Calculated properties

Task: estimate the r2SCAN on HSE06 geometries result for the Al_Ti defect in anatase TiO2 [I41/amd] (charge 0, spin 1/2, about Cs symmetry, nucleus: Ti with 6 O at 1.88 to 2.28 Å, 2.28 Å from the atom with the most spin) (remark: a lower, rearranged state exists; in a test radical the isotropic part was over 25% off the all-electron value).
Answer: ⁴⁷Ti Fermi contact term a_iso 2.43 MHz and titanium-47 axial hyperfine parameter b, defined by A∥ = a + 2b 0.09 MHz